First-principles data

In3Al2P3Sb2(010) surface [Cm], film thickness 4.2 Å / HSEsol / electron affinity 3.48 eV
cesium potassium mercury antimonide Cs2K2HgSb2 [R-3m], (11-20)-oriented surface, film thickness 9.1 Å / HSE06 / electron affinity 2.13 eV
magnesium lanthanum hafnium oxide MgLa2HfO6 [R-3], (11-20)-oriented surface, film thickness 11.4 Å / vdW-DF-C09 / electron affinity 1.84 eV
indium gallium fluoride InGaF6 [R-3], (11-20)-oriented surface, film thickness 12.9 Å / GAM / electron affinity 6.14 eV
barium gallium tin antimonide BaGaSnSb3 [P21/m], (010)-oriented surface, film thickness 4.5 Å / PBEsol / electron affinity 3.35 eV
InGa4Sb5 [I-4], (100) surface, 4.9 Å film / r2SCAN / electron affinity 4.33 eV
HfSSe [C2/c], two-dimensional crystal, number of layers: 2 / r2SCAN / electron affinity 5.04 eV
RbRuF6 [R-3m], (11-20) surface, 11.7 Å film / SOGGA / electron affinity 6.40 eV
cesium gold fluoride CsAu2F7 [C2/c], (001)-oriented surface, film thickness 12.6 Å / HISS+SOC / electron affinity 4.75 eV
YPdAs [P63mc], (11-20) surface, 8.6 Å film / r2SCAN / electron affinity 3.54 eV
CrPS3Te, Zn substituting for Cr in a sheet, 1 in 6 / r2SCAN / electron affinity 5.73 eV
MgCdHg3Te5 [Imm2], (010) surface, 4.6 Å film / r2SCAN / electron affinity 3.71 eV